Calculated properties

HSE06 gives Bi2Sr9Te6 (#36) a computed minimum direct band gap of 1.13 eV and a computed band gap with SOC of 0.90 eV.